Simulation summary

compound  symmetry  theory  mean Bader effective charge Q$_{B}$ of Fe [e]  mean Bader effective charge Q$_{B}$ of Rh [e]  mean Bader effective charge Q$_{B}$ of Al [e]
Fe$_{4}$RhAl$_{5}$  Pmmm, #47  DFT-r2SCAN  -1.46  -2.28  1.63